LAK on r²SCAN geometries run on amorphous phase of InGaZnO4 (270 K/ps quench), O atom (bonded to 3 Ga and 1 Zn; to 2 Ga and 1 Zn without the defect; 3.66 Å from the defect) at interstitial H (charge -1; as a hydroxyl; nearest metals Zn at 2.3 Å, In at 2.5 Å, In at 2.6 Å, In at 2.7 Å and In at 2.9 Å) (remark: such values missed their lab check; a learned potential made the glass; metals trap two of the electrons, and in HSE06 such forms are almost never as stable as charge +1) finished: ¹⁷O C_Q = 2.42 MHz